HSE06 hybrid DFT predicts that an In vacancy close to the interface between Al2O3 and the cation-terminated (001) surface of In0.5Ga0.5As (9.3 Å into the In0.5Ga0.5As from interface 2, the lower cation-terminated (001) face of In0.5Ga0.5As against Al2O3, at a site bonded to 4 As) (remark: one site in one model; shallow levels aren't counted; the defect moves or rebonds away from this site) has an equilibrium charge state with EF = E_VBM of In0.5Ga0.5As of 3 e and a stable defect charge state at EF = EC of In0.5Ga0.5As of -2 e.